At the r²SCAN+rVV10 level, Ca3EuSb2O (I4mm, no. 107) shows a magnetisation of 0.45 T and a spin polarisation at Fermi level of 98 %.
At the r²SCAN+rVV10 level, PuBr$_{2}$F$_{4}$ (P$\bar{1}$) shows a magnetisation of 0.32 T and a spin polarisation at Fermi level of 81 %.
According to DFT (r2SCAN), LiNi$_{4}$Cd (F$\bar{4}$3m) has a magnetisation of 0.26 T and a spin polarisation at Fermi level of -37 %.
At the r²SCAN+rVV10 level, NpSe$_{2}$I$_{12}$ (R$\bar{3}$m) shows a magnetisation of 0.046 T.
According to DFT (r2SCAN), Ca$_{9}$Sn$_{3}$N$_{2}$ (P$\bar{3}$m1) has a magnetisation of 0.031 T and a spin polarisation at Fermi level of 8 %.
According to DFT (r2SCAN), Np$_{2}$Ti$_{2}$O$_{5}$S$_{2}$ (I4/mmm) has a magnetisation of 0.54 T.
At the r²SCAN+U level, Rb2UBr5 (Pnma, no. 62) shows a magnetisation of 0.12 T.
According to DFT (r2SCAN), La$_{5}$CoPb$_{3}$ (P6$_{3}$/mcm) has a magnetisation of 0.001 T and a spin polarisation at Fermi level of -73 %.
According to DFT (r2SCAN), YScFe$_{4}$ (F$\bar{4}$3m) has a magnetisation of 0.89 T and a spin polarisation at Fermi level of -63 %.
According to DFT (r2SCAN), Y$_{3}$RhO (Cmcm) has a magnetisation of 0.032 T and a spin polarisation at Fermi level of 12 %.
According to DFT (r2SCAN), MnRhGe (P6$_{3}$/mmc) has a magnetisation of 1.08 T and a spin polarisation at Fermi level of 9 %.
According to DFT (r2SCAN), Ag$_{4}$ZnF$_{7}$ (C2/m) has a magnetisation of 0.072 T and a spin polarisation at Fermi level of -81 %.
At the r²SCAN+U level, Ca$_{2}$MnPuO$_{6}$ (R$\bar{3}$) shows a magnetisation of 0.65 T.
According to DFT (r2SCAN), LaCeHgO$_{2}$ (I4mm) has a magnetisation of 0.14 T and a spin polarisation at Fermi level of 38 %.
At the r²SCAN+U level, PuBrF$_{2}$ (Cmcm) shows a magnetisation of 0.76 T.
At the r²SCAN+U level, CsIn2PuBr6 (P1) shows a magnetisation of 0.14 T.